Calculations on the model's 14 Hf atoms bonded to seven O in the amorphous HfO2 in a stack of a-HfO2-coated a-InGa3Zn2O8 with PBEsol on HSE06 geometries (remark: atoms' shifts narrowly missed their lab check; one small model of the interface; the frozen core made Hf's shifts 21% too large in test molecules) yield an average initial-state Hf 4f core-level shift relative to the mean binding energy inside the amorphous HfO2 of -0.01 eV, a lowest initial-state contribution to the hafnium 4f chemical shift from the mean peak position inside the amorphous HfO2 of -0.49 eV and a maximum initial-state Hf 4f core-level shift relative to the mean line inside the amorphous HfO2 of 0.30 eV.
Calculations on the model's 6 Hf atoms bonded to six O in the monoclinic HfO2(010) in a stack of Mo(110)–monoclinic HfO2(010)–Mo(110) junction with O added at an areal density of 5.6 nm⁻² with PBEsol on r2SCAN geometries (remark: atoms' shifts narrowly missed their lab check; one small model of the interface; the shift's zero is unsure by a few tenths of an eV; the frozen core made Hf's shifts 21% too large in test molecules) yield an average initial-state Hf 4f XPS shift from the mean binding energy in the monoclinic HfO2(010) region 3–5.5 Å away from the metal of -0.09 eV, a lowest hafnium 4f binding-energy shift excluding final-state screening, referred to the average photoemission line in monoclinic-phase HfO2(010) between 3 and 5.5 Å from the metal of -0.46 eV and a highest Hf 4f binding-energy shift in the initial-state approximation, referenced to the average 3–5.5 Å from the metal in monoclinic HfO2(010) of 0.25 eV.
Calculations on the model's 19 Hf atoms bonded to six O in the amorphous HfO2 in a stack of a-HfO2-coated a-InGaZn4O7 with PBEsol on HSE06 geometries (remark: atoms' shifts narrowly missed their lab check; one small model of the interface; the frozen core made Hf's shifts 21% too large in test molecules) yield an average initial-state Hf 4f core-level shift relative to the mean binding energy inside the amorphous HfO2 of -0.12 eV, a lowest initial-state contribution to the hafnium 4f chemical shift from the mean peak position inside the amorphous HfO2 of -0.68 eV and a maximum initial-state Hf 4f core-level shift relative to the mean line inside the amorphous HfO2 of 0.27 eV.
Calculations on the model's 2 Hf atoms bonded to four O and one N in the monoclinic HfO2(001) in a stack of monoclinic HfO2(001) film with TaN(001) top and bottom electrodes with PBEsol on r2SCAN geometries (remark: atoms' shifts narrowly missed their lab check; one small model of the interface; the stack has a lower, rebuilt form; the shift's zero is unsure by a few tenths of an eV; the frozen core made Hf's shifts 21% too large in test molecules) yield an average initial-state Hf 4f XPS shift from the mean binding energy in the monoclinic HfO2(001) region 3–5.5 Å away from the metal of -0.05 eV, a lowest hafnium 4f binding-energy shift excluding final-state screening, referred to the average photoemission line in monoclinic-phase HfO2(001) between 3 and 5.5 Å from the metal of -0.22 eV and a highest Hf 4f binding-energy shift in the initial-state approximation, referenced to the average 3–5.5 Å from the metal in monoclinic HfO2(001) of 0.12 eV.
With PBEsol on r2SCAN geometries, we obtain for the model's 4 Hf atoms bonded to eight O in the monoclinic HfO2(010) in a stack of TiN(001)/m-HfO2(010)/TiN(001) stack with 7.5 extra O atoms per nm² (remark: atoms' shifts narrowly missed their lab check; one small model of the interface; the shift's zero is unsure by a few tenths of an eV; the frozen core made Hf's shifts 21% too large in test molecules) an average initial-state Hf 4f XPS shift from the mean binding energy in the monoclinic HfO2(010) region 3–5.5 Å away from the metal of 0.30 eV, a lowest hafnium 4f binding-energy shift excluding final-state screening, referred to the average photoemission line in monoclinic-phase HfO2(010) between 3 and 5.5 Å from the metal of 0.20 eV and a highest Hf 4f binding-energy shift in the initial-state approximation, referenced to the average 3–5.5 Å from the metal in monoclinic HfO2(010) of 0.39 eV.
Calculations on the model's 20 Hf atoms bonded to seven O in the amorphous HfO2 in a stack of W(110)/a-HfO2/W(110) with PBEsol on r2SCAN geometries (remark: atoms' shifts narrowly missed their lab check; one small model of the interface; the stack has a lower, rebuilt form; the shift's zero is unsure by a few tenths of an eV; the frozen core made Hf's shifts 21% too large in test molecules) yield an average initial-state Hf 4f binding energy minus the mean value in the amorphous HfO2 layer 3–5.5 Å from the metal of 0.03 eV, a minimum initial-state Hf 4f core-level shift relative to the mean line in amorphous HfO2 3 to 5.5 Å from the metal of -0.33 eV and an upper end of the range of initial-state Hf 4f XPS shifts relative to the mean line 3 to 5.5 Å away from the metal in amorphous HfO2 of 0.61 eV.
Calculations on the model's 10 Hf atoms bonded to seven O in the amorphous HfO2 in a stack of Al-doped HfO2/SiO2 on Si(001) with PBEsol on HSE06 geometries (remark: atoms' shifts narrowly missed their lab check; one small model of the interface; the frozen core made Hf's shifts 21% too large in test molecules) yield an average initial-state Hf 4f core-level shift relative to the mean binding energy inside the amorphous HfO2 of 0.10 eV, a lowest initial-state contribution to the hafnium 4f chemical shift from the mean peak position inside the amorphous HfO2 of -0.33 eV and a maximum initial-state Hf 4f core-level shift relative to the mean line inside the amorphous HfO2 of 0.32 eV.
With PBEsol on HSE06 geometries, we obtain for the model's 2 Hf atoms bonded to five O in the amorphous HfO2 in a stack of HfO2 on indium-terminated (001) InP (remark: atoms' shifts narrowly missed their lab check; one small model of the interface; the frozen core made Hf's shifts 21% too large in test molecules) an average initial-state Hf 4f core-level shift relative to the mean binding energy inside the amorphous HfO2 of -0.12 eV, a lowest initial-state contribution to the hafnium 4f chemical shift from the mean peak position inside the amorphous HfO2 of -0.23 eV and a maximum initial-state Hf 4f core-level shift relative to the mean line inside the amorphous HfO2 of -0.01 eV.
With PBEsol on HSE06 geometries, we obtain for the model's 24 Hf atoms bonded to six O in the amorphous HfO2 in a stack of HfO2 on indium-terminated (001) InAs (remark: atoms' shifts narrowly missed their lab check; one small model of the interface; the frozen core made Hf's shifts 21% too large in test molecules) an average initial-state Hf 4f core-level shift relative to the mean binding energy inside the amorphous HfO2 of -0.09 eV, a lowest initial-state contribution to the hafnium 4f chemical shift from the mean peak position inside the amorphous HfO2 of -0.54 eV and a maximum initial-state Hf 4f core-level shift relative to the mean line inside the amorphous HfO2 of 0.50 eV.
Calculations on the model's 9 Hf atoms bonded to six O in the orthorhombic Hf0.5Zr0.5O2 in a stack of orthorhombic-phase Hf0.5Zr0.5O2 with TiN(111) top and bottom electrodes with PBEsol on r2SCAN geometries (remark: atoms' shifts narrowly missed their lab check; one small model of the interface; the stack's own moments are left out; the shift's zero is unsure by a few tenths of an eV; the frozen core made Hf's shifts 21% too large in test molecules) yield a mean initial-state Hf 4f binding-energy shift (relative to the mean line 3 to 5.5 Å from the metal in the orthorhombic Hf0.5Zr0.5O2) of -0.05 eV, a lowest initial-state Hf 4f binding-energy shift (relative to the mean line 3 to 5.5 Å from the metal in the orthorhombic Hf0.5Zr0.5O2) of -0.26 eV and a highest initial-state Hf 4f binding-energy shift (relative to the mean line 3 to 5.5 Å from the metal in the orthorhombic Hf0.5Zr0.5O2) of 0.08 eV.
Calculations on the model's 7 Hf atoms bonded to six O in the amorphous HfO2 in a stack of amorphous HfO2 between Pt(111) electrodes with PBEsol on r2SCAN geometries (remark: atoms' shifts narrowly missed their lab check; one small model of the interface; the stack has a lower, rebuilt form; the shift's zero is unsure by a few tenths of an eV; the frozen core made Hf's shifts 21% too large in test molecules) yield an average initial-state Hf 4f binding energy minus the mean value in the amorphous HfO2 layer 3–5.5 Å from the metal of -0.23 eV, a minimum initial-state Hf 4f core-level shift relative to the mean line in amorphous HfO2 3 to 5.5 Å from the metal of -0.64 eV and an upper end of the range of initial-state Hf 4f XPS shifts relative to the mean line 3 to 5.5 Å away from the metal in amorphous HfO2 of 0.15 eV.